DFT results

r²SCAN+rVV10 predicts that Sn-doped polar orthorhombic HfO2 (Pca2₁) with Sn on 6.25% of cation sites ((111) film at 0% biaxial strain, one quasi-random Hf30Sn2O64 cell, uniform polarization reversal through the tetragonal structure) has a mean travel of the anions relative to the cations of 0.561 Å and an effective charge of an anion over its travel of -1.94 e.
r²SCAN+rVV10 predicts that polar orthorhombic (Pca21) HfO2 with Y on 6.25% of the cation sites and Nb on 6.25% of the cation sites ((001) film at +2% biaxial strain, one quasi-random Hf28Y2Nb2O64 cell, uniform polarization reversal with the polar and spacer layers swapping roles) has a mean travel of the anions relative to the cations of 0.521 Å and an effective charge of an anion over its travel of -1.87 e.
r²SCAN+rVV10 gives polar orthorhombic (Pca21) Hf0.5Zr0.5O2 with Mg on 6.25% of the cation sites and Nb on 12.5% of the cation sites (stress-free, one quasi-random Hf13Zr13Nb4Mg2O64 cell, uniform polarization reversal through the tetragonal structure) (remark: the tetragonal structure is distorted) a mean travel of the anions relative to the cations of 0.555 Å and an effective charge of an anion over its travel of -1.97 e.
r²SCAN+rVV10 gives vacancy-compensated Y-doped Pca2₁ HfO2, Y on 6.25% of cation sites and vacancies on 1.56% of O sites ((111) film at -3% biaxial strain, one quasi-random Hf30Y2O63 cell, uniform polarization reversal through the tetragonal structure) a mean travel of the anions relative to the cations of 0.554 Å and an effective charge of an anion over its travel of -1.96 e.
r²SCAN+rVV10 predicts that vacancy-compensated Nd-doped Pca2₁ ZrO2, Nd on 6.25% of cation sites and vacancies on 1.56% of O sites ((111) film at +2% biaxial strain, one quasi-random Zr30Nd2O63 cell, uniform polarization reversal with oxygen crossing the cation planes, through Pbcm) has a mean travel of the anions relative to the cations of 0.776 Å and an effective charge of an anion over its travel of -2.02 e.
r²SCAN+rVV10 gives vacancy-compensated Ca-doped Pca2₁ HfO2, Ca on 6.25% of cation sites and vacancies on 3.12% of O sites ((111) film at 0% biaxial strain, one quasi-random Hf30Ca2O62 cell, uniform polarization reversal with the polar and spacer layers swapping roles) a mean travel of the anions relative to the cations of 0.518 Å and an effective charge of an anion over its travel of -1.96 e.
r²SCAN+rVV10 gives vacancy-compensated Sr-doped Pca2₁ Hf0.5Zr0.5O2, Sr on 3.12% of cation sites and vacancies on 1.56% of O sites ((001) film at -1% biaxial strain, one quasi-random Zr16Hf15SrO63 cell, uniform polarization reversal with oxygen crossing the cation planes, through Pbcm) a mean travel of the anions relative to the cations of 0.681 Å and an effective charge of an anion over its travel of -2.00 e.
r²SCAN+rVV10 predicts that Pca2₁ ZrO2 with an uncompensated oxygen-vacancy concentration of 1.56% of the O sublattice ((111) film at 0% biaxial strain, Zr32O63 cell, uniform polarization reversal through the tetragonal structure) has a mean travel of the anions relative to the cations of 0.594 Å and an effective charge of an anion over its travel of -1.97 e.